Calculated properties

We ran r²SCAN+rVV10 on a full inhibitor layer of acetic acid (bound by AcOH → C2H3O2* + ½ H2) on bare Ru(0001) (1.57 nm² cell, 7.6 molecules per nm²) (remark: this method missed its lab check on layers' densities and losses) and found that its mean reaction energy per molecule is -1.67 eV and its reaction energy of putting back the most weakly held molecule is -1.41 eV. We ran r²SCAN+rVV10 on rescaled rev-vdW-DF2 geometries on Rh(111) with one top-layer Rh atom replaced by W (remark: the same calculation in rev-vdW-DF2 missed its lab check on pure metals; the slab may have a lower magnetic state) and found that its substitution energy (W taken from solid W, Rh returned to solid Rh) is -0.60 eV and its segregation energy (from the like site 4.3 Å deep, negative if this site is favored) is 0.48 eV. We ran LAK with a full core hole on r²SCAN geometries on an O atom (of a hydroxyl; neighbours Zn at 2.05 Å (which has 4 O), Zn at 2.09 Å (5 O), In at 2.28 Å (6 O); H at 0.971 Å; 0.97 Å from the defect) at interstitial H (charge +1; as a hydroxyl; nearest metals Zn at 2.3 Å, Zn at 2.3 Å, Zn at 2.5 Å, In at 2.6 Å and Ga at 2.9 Å) in InGaZnO<sub>4</sub> in the amorphous state (smeared by 1 eV, energy axis anchored to the peak position measured for ZnO) (remark: such values missed their lab check; a learned potential made the glass) and found that its onset of the O K-edge absorption (where the cross-section reaches 0.25 Mb) is 533.71 eV, its centroid of the O K-edge absorption (over 528 to 548 eV) is 539.04 eV, its peak energy of the O K-edge absorption (1st of 2 peaks) is 536.1 eV and its peak energy of the O K-edge absorption (2nd of 2 peaks) is 543.8 eV. When the loss of CO from Ir(CO)(PF<sub>3</sub>) to give Ir(PF<sub>3</sub>) in the gas phase is calculated with B2GP-PLYP-D3(BJ)//ωB97X-D3(BJ) (remark: not checked against measurements), the bond dissociation energy at 0 K is 2.06 eV. We ran r2SCAN meta-GGA on an O atom (bonded to 3 In and 1 Ga; 3.92 Å from the defect) at interstitial H (charge +1; as a hydroxyl; nearest metals Zn at 2.4 Å, Zn at 2.4 Å, In at 2.7 Å, In at 3.4 Å and Ga at 3.5 Å) in amorphous In-Ga-Zn-O (In:Ga:Zn = 2:2:1) (remark: such values missed their lab check; a learned potential made the glass) and found that its quadrupole coupling C_Q of ¹⁷O is 2.13 MHz and its field-gradient asymmetry η is 0.47. We ran r²SCAN+rVV10 on a polar o-phase (Pca21) Hf<sub>0.5</sub>Zr<sub>0.5</sub>O<sub>2</sub> (111) film with 5 layers of metal ions and vacuum on both sides (polar axis c, Hf and Zr in alternate planes, with 1 × (3 O replaced by 2 N) on each face per 45 Å² cell) (remark: not checked against measurements) and found that its mean cation Bader charge in cation layer 1 (counted from the polarization's positive face) is 2.58 e, its mean cation Bader charge in cation layer 2 (counted from the polarization's positive face) is 2.61 e, its mean cation Bader charge in cation layer 3 (counted from the polarization's positive face) is 2.67 e, its mean cation Bader charge in cation layer 4 (counted from the polarization's positive face) is 2.63 e and its mean cation Bader charge in cation layer 5 (counted from the polarization's positive face) is 2.58 e. When a Ga atom (bonded to 4 O at 1.83 to 1.89 Å) in amorphous In-Ga-Zn-O (In:Ga:Zn = 1:3:6) (quenched sample no. 2, free of defects) is calculated with r²SCAN with semicore states (remark: such values missed their lab check; a learned potential made the glass), the quadrupole coupling C_Q of ⁷¹Ga is 13.6 MHz. When single Zr atom on suspended 1H-MoS<sub>2</sub> monolayer with a 21.8° 5-7 tilt grain boundary having S-S bonds is calculated with r²SCAN+rVV10 (remark: not checked against measurements; leaving the opening costs more), the barrier to pass through the sheet from its deepest site is 1.73 eV. We ran CCSD(T)//PBE0-D3(BJ) on the gas-phase reaction Zr(MeCp)2Me(OMe) + NH3 → Zr(MeCp)2Me(NH2) + MeOH (remark: not checked against measurements) and found that its reaction enthalpy at 298 K is 65.1 kJ/mol. We ran r²SCAN ΔSCF on r²SCAN+rVV10 geometries on a surface O atom (bonded to Zr, and to Zr of the adsorbate; 0.4 Å above the adsorbate-free surface's top heavy atom) beside the adsorbed product of the step O-Zr(C5H5)(NMe2)2* + O3 → O-Zr(NMe2)2(C5H5O3)* (earlier: ZrCp(NMe2)3 binds at O-H and loses NMe2 as HNMe2) on hydroxylated monoclinic ZrO<sub>2</sub>(-111) surface (4.5 bridging OH/nm²) (coverage = 0.75/nm2) (remark: its lab check passed, but had no case like this; the product may have lower forms) and found that its core-level O 1s binding energy (from the vacuum level of the adsorbate-free surface, calibrated to one measured line) is 534.46 eV, its core-level O 1s binding-energy shift (relative to the substrate's own line) is -0.20 eV, its initial-state part of the O 1s shift (relative to the substrate's own line) is -0.11 eV and its final-state (screening) part of the O 1s shift (relative to the substrate's own line) is -0.09 eV. We ran r²SCAN-D4/SMD//B3LYP-D4 on the aqueous [Si(OH)<sub>3</sub>(BH<sub>3</sub>)]⁻ → [BH<sub>4</sub>]⁻ conversion by HF with release of SiF(OH)<sub>3</sub> (pure water as a continuum only, non-dissociated solutes at 1 mol/L) (remark: ωB97M-V favors borates' fluorination far too much, to judge by measurements; the continuum hydrates HF too weakly) and found that its Gibbs energy of reaction at 25 °C is -148.8 kJ/mol. We ran r²SCAN+rVV10 on the reaction O-H* + HfI4 → O-HfI3* + HI (first ligand exchange) on hydroxylated α-cristobalite SiO<sub>2</sub>(101) with 4.9 single silanols per nm² (1.63 nm² surface cell) (remark: not checked against measurements) and found that its adsorption energy before reaction (negative if bound) is -1.05 eV, its reaction energy (from the separated reactants to the separated products) is -0.35 eV, its reaction energy (from the separated reactants to the separated products, at the best site found) is -0.75 eV, its reaction energy (from the separated reactants to the adsorbed products, before desorption) is -0.80 eV and its desorption energy of the gaseous product is 0.44 eV.